Q: What does r2SCAN meta-GGA give for 8H-ZnS [P63mc] (at 12 GPa)?
A: The change in cell volume is -11.15 %.

Q: What does r2SCAN meta-GGA give for chalcopyrite MgSiAs2 [I-42d] (at 2 GPa)?
A: The change in cell volume is -2.861 %.